Calculated properties

Crystal & System & Theory & Remark & Result \\
\hline
clean W(110) & tricarbonyl(trimethylenemethane)ruthenium adsorbed on a full inhibitor layer of aniline (bound by aniline → C6H6N* + ½ H2; 2.7 per nm²), less one molecule per cell,, cell footprint 1.48 nm² & transition-state theory on r2SCAN+rVV10 & not checked against measurements; with estimated vibrations & activation energy for molecular desorption from the Arrhenius equation at 250 °C 3.47 eV; log10 of the pre-exponential factor for molecular desorption in s⁻¹ at 250 °C 20.3; log10 of the rate constant for non-dissociative desorption in s⁻¹ at 150 °C -21.0; log10 of the rate constant for non-dissociative desorption in s⁻¹ at 250 °C -13.1; log10 of the rate constant for non-dissociative desorption in s⁻¹ at 350 °C -7.7 \\
α-cristobalite SiO$_{2}$(101) surface with 4.9 NH$_{2}$ groups per nm² & (cyclopentadienyl)tris(dimethylamido)hafnium adsorbed, cell footprint 1.63 nm² & transition-state theory on optB88-vdW//r2SCAN+rVV10 & not checked against measurements; the slab has a lower form; the surface is metastable, as it has a lower form & activation energy for molecular desorption from the Arrhenius equation at 250 °C 0.96 eV; log10 of the rate constant for non-dissociative desorption in s⁻¹ at 150 °C 7.3; log10 of the rate constant for non-dissociative desorption in s⁻¹ at 250 °C 9.5; log10 of the rate constant for non-dissociative desorption in s⁻¹ at 350 °C 11.0; log10 of the rate constant for non-dissociative desorption in s⁻¹ at 450 °C 12.0 \\
clean (100)-oriented TiN surface & MoCl5 adsorbed on a full inhibitor layer of benzoic acid (bound by PhCOOH → C7H5O2* + ½ H2; 5.6 per nm²), cell footprint 1.78 nm² & transition-state theory on optB88-vdW//r2SCAN+rVV10 & not checked against measurements; each molecule is taken to wait as the bound ion; the adsorbed precursor is ionized, so this holds only at about one per cell; with estimated vibrations & activation energy for molecular desorption from the Arrhenius equation at 400 °C 1.76 eV; log10 of the rate constant for non-dissociative desorption in s⁻¹ at 250 °C -0.2; log10 of the rate constant for non-dissociative desorption in s⁻¹ at 400 °C 3.7; log10 of the rate constant for non-dissociative desorption in s⁻¹ at 550 °C 6.0 \\
amorphous HfO$_{2}$ with 6.7×10¹⁴ OH/cm² & HfCl4 adsorbed on a full inhibitor layer of imidazole (bound by imidazole + OH* → C3H3N2* + H2O; 3.3 per nm²), cell footprint 1.19 nm² & transition-state theory on optB88-vdW//r2SCAN+rVV10 & not checked against measurements; one patch of a glass that a learned potential made; with estimated vibrations & activation energy for molecular desorption from the Arrhenius equation at 250 °C 2.21 eV; log10 of the rate constant for non-dissociative desorption in s⁻¹ at 150 °C -7.8; log10 of the rate constant for non-dissociative desorption in s⁻¹ at 250 °C -2.8; log10 of the rate constant for non-dissociative desorption in s⁻¹ at 350 °C 0.6 \\
amorphous WO3 with 4.1 OH per nm² (a model of tungsten's native oxide), carrying the product of O-H* + Ru(dmpd)2 → O-Ru(dmpd)* + Hdmpd & H2 adsorbed, cell footprint 1.46 nm² & transition-state theory on rev-vdW-DF2//r2SCAN+rVV10 & not checked against measurements; one patch of a glass that a learned potential made; the precursor's own reaction is doubtful & activation energy for molecular desorption from the Arrhenius equation at 250 °C 0.34 eV; log10 of the rate constant for non-dissociative desorption in s⁻¹ at 150 °C 11.5; log10 of the rate constant for non-dissociative desorption in s⁻¹ at 250 °C 12.3; log10 of the rate constant for non-dissociative desorption in s⁻¹ at 350 °C 12.8; log10 of the rate constant for non-dissociative desorption in s⁻¹ at 450 °C 13.2 \\
clean distorted cubic-phase TaN(100) & Mo(C6H6)2 adsorbed, cell footprint 1.54 nm² & transition-state theory on r2SCAN+rVV10 & not checked against measurements; a lower, reacted state exists; a structure isn't fully relaxed; the ideal slab's distortion is peculiar to this cell & activation energy for molecular desorption from the Arrhenius equation at 250 °C 1.12 eV; log10 of the pre-exponential factor for molecular desorption in s⁻¹ at 250 °C 16.6; log10 of the rate constant for non-dissociative desorption in s⁻¹ at 150 °C 3.2; log10 of the rate constant for non-dissociative desorption in s⁻¹ at 250 °C 5.8; log10 of the rate constant for non-dissociative desorption in s⁻¹ at 350 °C 7.5; log10 of the rate constant for non-dissociative desorption in s⁻¹ at 450 °C 8.7 \\
clean Ru(0001) & tris(tert-butoxy)(hydroxy)silane adsorbed on a full inhibitor layer of (dimethylamino)trimethylsilane (bound by SiMe3(NMe2) → SiC5H14N* + ½ H2; 1.9 per nm²), less one molecule per cell,, cell footprint 1.57 nm² & transition-state theory on r2SCAN+rVV10 & not checked against measurements; with estimated vibrations & activation energy for molecular desorption from the Arrhenius equation at 250 °C 1.05 eV; log10 of the pre-exponential factor for molecular desorption in s⁻¹ at 250 °C 19.7; log10 of the rate constant for non-dissociative desorption in s⁻¹ at 150 °C 7.2; log10 of the rate constant for non-dissociative desorption in s⁻¹ at 250 °C 9.6; log10 of the rate constant for non-dissociative desorption in s⁻¹ at 350 °C 11.2 \\
clean Cu(111) & bis(N,N'-diisopropylacetamidinato)manganese adsorbed, cell footprint 1.48 nm² & transition-state theory on r2SCAN+rVV10 & crowded by its periodic images; the adsorbed molecule has a nearly broken bond & activation energy for molecular desorption from the Arrhenius equation at 250 °C 2.34 eV; log10 of the pre-exponential factor for molecular desorption in s⁻¹ at 250 °C 22.5; log10 of the rate constant for non-dissociative desorption in s⁻¹ at 150 °C -5.4; log10 of the rate constant for non-dissociative desorption in s⁻¹ at 250 °C -0.1; log10 of the rate constant for non-dissociative desorption in s⁻¹ at 350 °C 3.5; log10 of the rate constant for non-dissociative desorption in s⁻¹ at 450 °C 6.1 \\